First-principles data

Ag9Al5Ga [R3] by HSE06 → volume 18.3 Å³ per atom
Sr2ZrNbO6 [Fm-3m] by r2SCAN → electronic DOS in a window of about ±0.2 eV centered on the Fermi energy 0.214 states/eV per atom